Calculated properties

Cs2Nb3Tc3S6 (No. 6) by r2SCAN+rVV10 → volume 23.7 Å³ per atom
potassium triiodide (KI3) (No. 166) by GGA-PBE → theoretical least direct gap 1.86 eV